r²SCAN+U predicts that VCaSi2O6 (C2/c, No. 15) has an effective mass of electrons of 0.47 mₑ. DFT-r2SCAN predicts that Ti5B2Sb (I4/mcm, No. 140) has a plasma frequency of 2.22 eV, a root mean square (RMS) electron velocity on the Fermi surface of 1.80 ×10⁵ m/s, a bulk resistivity × electron mean free path of 20.6 ×10⁻¹⁶ Ω m², a minimum plasma frequency of 2.14 eV, a highest plasma frequency ωp in any direction of 2.27 eV and a product of resistivity and electron mean free path along the most favourable axis of 20.2 ×10⁻¹⁶ Ω m².